compound; symmetry; case; functional; remark; isotropic ²⁹Si hyperfine coupling a [MHz]; axial ²⁹Si hyperfine coupling b (A∥ = a + 2b) [MHz]
4H-SiC; P63mc; C on Si's site next to Ti on Si's site, 4H polytype, charge -1, spin 1/2, on the quasi-cubic site of Si and the quasi-cubic site of Si, about C1 symmetry, nucleus: Si with 4 C at 1.84 to 1.91 Å, 3.01 Å from the atom with the most spin; r2SCAN on HSE06 geometries; "rough, as it's sensitive to the k-mesh; the isotropic part lacks core polarization"; -16.3; 0.17
β-Si₃N₄; P6₃/m; C_Si–Hf_Si center, charge -1, spin 1/2, about Cs symmetry, nucleus: Si with 4 N at 1.69 to 1.73 Å, 2.68 Å from the atom with the most spin; PBEsol on HSE06 geometries; the isotropic part lacks core polarization; -95.5; -5.82
diamond cubic Si; -; Ge_Si–S_Si center, charge +1, spin 1/2, about C3v symmetry, nucleus: Si with 3 Si at 2.35 Å and 1 Ge at 2.36 Å, 2.36 Å from the atom with the most spin, mean of 3 alike; DD-PBE0 on HSE06 geometries; the isotropic part lacks core polarization; 9.04; 0.39
hexagonal La₂O₃; -; N_O–Si_La center, charge +3, spin 1/2, on the O site with 4 La at a mean 2.39 Å, about C1 symmetry, nucleus: Si with 3 O at 1.63 to 1.64 Å and 1 N at 1.82 Å, part of the defect, 1.82 Å from the atom with the most spin; HSE06 hybrid DFT; the isotropic part lacks core polarization; 25.3; -1.04
α-quartz SiO₂; -; B_Si–Zr_Si center, charge 0, spin 1/2, about C1 symmetry, nucleus: Si with 4 O at 1.60 to 1.64 Å, 3.01 Å from the atom with the most spin; HSE06 hybrid DFT; the isotropic part lacks core polarization; 12.7; -0.63
monoclinic HfO₂; P2₁/c; Si_Hf–Zr_Hf center, charge -1, spin 1/2, about C1 symmetry, nucleus: Si with 3 O at 1.67 to 1.70 Å, part of the defect and with the most spin; DD-PBE0 on HSE06 geometries; the isotropic part lacks core polarization; -1737; -59.7
diamond-cubic Ge; Fd-3m; N on Ge's site next to Si on Ge's site, at the measured lattice, charge 0, spin 1/2, about Cs symmetry, nucleus: Si with 1 N at 1.80 Å and 3 Ge at 2.42 to 2.50 Å, part of the defect, 3.8 Å from the atom with the most spin; HSE06 hybrid DFT; the isotropic part lacks core polarization; 2.09; -0.84
zincblende Si₀.₅Ge₀.₅; F-43m; Ag_Si defect, an ordered alloy, charge -1, spin 1, about C3v symmetry, nucleus: Si with 4 Ge at 2.39 to 2.41 Å, 3.9 Å from the atom with the most spin, mean of 6 alike; PBEsol on HSE06 geometries; "the ground state is unsure; the isotropic part lacks core polarization"; -5.40; -1.84
Si₂N₂O; Cmc2₁; C_N–O_N center, charge +1, spin 1/2, about C1 symmetry, nucleus: Si with 1 O at 1.61 Å, 2 N at 1.72 to 1.73 Å and 1 C at 1.81 Å, 1.81 Å from the atom with the most spin; r2SCAN on HSE06 geometries; the isotropic part lacks core polarization; 33.6; -1.06